Crystal	Space group	Case	Method	Result
InAlO3 (indium aluminum oxide)	R3c	(0001)-plane biaxial strain: +1%	SevenNet-l3i5 (machine-learned potential)	volume per atom 11 Å3/atom
ordered W0.5Mo0.5O2	P-6m2	(0001)-plane biaxial strain: -1%	DFT-PBEsol	me* 0.65 m_0